Simulation summary

Mn2Cu4Ga9 [P-3m1, No. 164] was studied in DFT (r2SCAN), where its bulk modulus B_0 equals 93 GPa.

Cs2SnSb2 [Ibam, No. 72] was studied in DFT (r2SCAN), where its mass density equals 4.34 g/cm3, its decomposition energy (negative if stable) equals -16 meV per atom and its cohesion energy equals 2.47 eV/atom.

Within DFT (r2SCAN), Pb4Lu2O7 [P-42m, No. 111] is found to have a net magnetization of 0.0 μB/atom.

ZnGe5As2 [P-4m2] was studied in r2SCANh, where its E_f equals -0.1 eV/atom.

Within DFT (r2SCAN), Pd2In2Ga [P-3m1, No. 164] is found to have an imaginary part of the interband dielectric function averaged over 800–2500 nm of 19.0, a volume-normalized absorption cross-section of a small spherical particle in water, averaged over λ = 700–1350 nm of 6.0 μm² per μm³ and a volume-normalized absorption cross-section of a small spherical particle in water, averaged over λ = 400–700 nm of 15.2 μm² per μm³.

ZnBeTe2 [P-4m2, No. 115] (temperature: 300) was studied in DFT (r2SCAN), where its largest eigenvalue of κ_lat (r2SCAN, phonon BTE, T = 300 K) equals 21.33 W/m-K, its Tr(κ_L)/3 of the isotopically pure material at 300 K (BTE, r2SCAN functional) equals 22.07 W/m-K, its τ_4ph⁻¹/τ_tot⁻¹ for heat-carrying modes (r2SCAN-BTE, T = 300 K) equals 11.0 %, its r2SCAN BTE mean free path Λ_50 at 50% thermal conductivity accumulation at 300 K equals 109.6 nm, its r2SCAN phonon thermal conductivity in the a direction at 300 K from Boltzmann transport theory equals 21.33 W/m-K and its b-axis κ_l at T = 300 K obtained by solving the BTE with the r²SCAN functional equals 21.33 W/m-K.

Within DFT (r2SCAN), delafossite AgAlO2 [R-3m, No. 166] (temperature: 300) is found to have a largest eigenvalue of κ_lat (r2SCAN, phonon BTE, T = 300 K) of 46.05 W/m-K, a Tr(κ_L)/3 of the isotopically pure material at 300 K (BTE, r2SCAN functional) of 43.85 W/m-K, a τ_4ph⁻¹/τ_tot⁻¹ for heat-carrying modes (r2SCAN-BTE, T = 300 K) of 12.2 %, a r2SCAN BTE mean free path Λ_50 at 50% thermal conductivity accumulation at 300 K of 48.3 nm, a r2SCAN phonon thermal conductivity in the a direction at 300 K from Boltzmann transport theory of 46.05 W/m-K and a b-axis κ_l at T = 300 K obtained by solving the BTE with the r²SCAN functional of 46.05 W/m-K.

Pb6TiO8 [P21/c, No. 14] was studied in SCAN, where its net magnetization equals 0.0 μB/atom.

ZnAl2SnP4 [I-4, No. 82] was studied in HSE06+D3, where its theoretical band gap equals 2.1 eV.

When CdAl2S4 (tetragonal, I-4) is measured, the band gap is 4.2 eV (approximate). Within DFT (r2SCAN), CdAl2S4 [Cmcm, No. 63] is found to have a theoretical band gap of 3.0 eV.

RbK2InAs2 [Ibam] (temperature: 300) was studied in DFT (PBEsol), where its lattice thermal conductivity along the most conductive direction at 300 K from the Boltzmann transport equation with PBEsol equals 0.53 W/m-K, its average lattice thermal conductivity of the isotopically pure crystal at 300 K (BTE, PBEsol) equals 0.50 W/m-K, its relative contribution of four-phonon processes to the scattering of heat-carrying modes at 300 K, from the Boltzmann transport equation with the PBEsol functional equals 25.0 %, its mean free path at which the normalised cumulative κ_ph reaches 0.5 at 300 K in PBEsol BTE calculations equals 3.2 nm, its κ_lat (a axis, 300 K, PBEsol BTE) equals 0.51 W/m-K and its BTE-calculated LTC parallel to the b axis at 300 K using the PBEsol functional equals 0.46 W/m-K.

TiMo7 [P4/mmm, No. 123] was studied in DFT (r2SCAN), where its E_f equals -0.1 eV/atom.

CsNa2Sn2Cl7 [Fmm2, No. 42] was studied in DFT (r2SCAN), where its pressure coefficient of the mean refractive index equals 130.02 10⁻³ per GPa, its maximum stress-optic coefficient equals 119.79 per TPa, its largest longitudinal-mode acousto-optic figure of merit equals 550.93 10⁻¹⁵ s³/kg and its largest Brillouin scattering figure of merit n⁷p²/ρv equals 8085.4 10⁻⁹ m² s/kg.

Li2CuGaF6 [Pnnm] was studied in r2SCAN+D4, where its volume per atom equals 11 Å^3/atom.

Within DFT (r2SCAN), Zn2Sb3As [P41] is found to have a modulus of rigidity of 26 GPa and a Young modulus of 67 GPa.

Within r2SCAN+rVV10, LiMgSb [P4/nmm, No. 129] is found to have a modulus of rigidity of 14 GPa and a Young modulus of 36 GPa.

Within DFT (r2SCAN), TiW3 [Immm, No. 71] is found to have a bulk modulus B_0 of 256 GPa.

Within DFT (r2SCAN), Ba4Bi2Cd2O10(O2) [P1, No. 1] is found to have a volume per atom of 16 Å^3/atom.

ZnSnSe3 [I-42d, No. 122] was studied in r2SCAN+rVV10, where its E_f equals -0.6 eV/atom.

Ti2MoC2N [P21/m] was studied in DFT (r2SCAN), where its E_f equals -1.0 eV/atom.

CuAuSiTe3 [P21, No. 4] (temperature: 600, bands: hse06, carriers: electrons, doping: 19) was studied in phonons at Γ and the response to a field (r2SCAN), where its total (electronic + ionic) dielectric constant passed to AMSET equals 17.1 and its effective polar phonon energy equals 14 meV.

Within DFT (r2SCAN), the (211) surface plane of Sc4PtAu3 [Im-3m, No. 229] is found to have a work function Φ of 3.5 eV.

Within DFT (r2SCAN), Hf3Ta2Si3B [P63/mcm, No. 193] is found to have a bulk modulus B_0 of 190 GPa.

Cs2HgGe [Cmcm, No. 63] was studied in DFT (r2SCAN), where its net magnetization equals 0.0 μB/atom.

Within HSEsol, MgBeS2 [I-42d, No. 122] is found to have a net magnetization of 0.0 μB/atom.

Within Boltzmann equation in PET-OMat, on a structure that the potential relaxed and DFT didn't, K3Ni5O10 [Cm, No. 8] (temperature: 300) is found to have an avg. phonon linewidth/frequency (300 K, BTE, ML potential) of 5.69 %, a fractional contribution of the wave-like channel to κ_ph at T = 300 K from the BTE using a machine-learning potential (MLP) of 31.79 %, a fraction of the scattering of heat-carrying phonons arising from four-phonon (4ph) processes at 300 K in a Boltzmann transport calculation with a machine learning interatomic potential (MLIP) of 7.8 % and a MLIP-BTE mean free path Λ_50 at 50% thermal conductivity accumulation at 300 K of 3.2 nm.

Within r2SCAN, for the best-conducting or the mean polarisation, LaAu3In2 [P63/mmc] (remark: above a zero of ε1 at 0.70 eV that is too damped to count) is found to have a lowest plasmon energy ħω_p (highest-conductivity or averaged polarization) of 11.46 eV.

Within the Boltzmann equation for a metal (r2SCAN, scaled by Ziman's formula, with PBEsol's spin-orbit correction), Pt6AsTe3 [R3m, No. 160] (spin-orbit: if heavy) is found to have an electrical resistivity due to phonon scattering at 77 K in the Ziman approximation, using r2SCAN with any correction for spin-orbit interaction of 5.36 μΩ·cm.

The (110) surface of Cs4VSe4 [P42/nmc] was studied in DFT (r2SCAN), where its ionisation energy equals 2.5 eV.

Within DFT (r2SCAN), PaCoSn [F-43m] is found to have an E_f of -0.4 eV/atom.

Rb3LiBr4 [R-3c] was studied in r2SCAN+rVV10, where its E_f equals -1.9 eV/atom.

Within AMSET without the carriers' screening of phonons (r2SCAN's bands fitted to HSE06's, with spin-orbit coupling), Li6Hf2Zr5TiNi8In6Pb2 [Cm] (temperature: 300, bands: hse06, carriers: electrons, doping: 19) is found to have a thermoelectric power from AMSET for 10¹⁹ electrons/cm³ at 300 K of -387 uV/K, a (S²σ)_max (n-type, T = 300 K, AMSET) of 50.2 μW/(cm K²), a maximum n-type power factor along the best axis at 300 K (AMSET) of 58.8 μW/(cm K²), an n-type power factor anisotropy at 300 K (AMSET, best-axis peak over worst-axis value at the same doping) of 1.4 and a peak n-type ZT at 300 K with an assumed lattice thermal conductivity of 0.92.